DFT results

At the DFT (r2SCAN) level, rhombohedral Ga2 P1 Sb1 (R3m) (+2.4% biaxial strain in the (0001) plane, other dimensions held) shows a mean nearest-neighbour distance of 2.482 Å, a smallest first-neighbour distance of antimony of 2.610 Å and a largest Sb–ligand distance in the first coordination shell of 2.677 Å.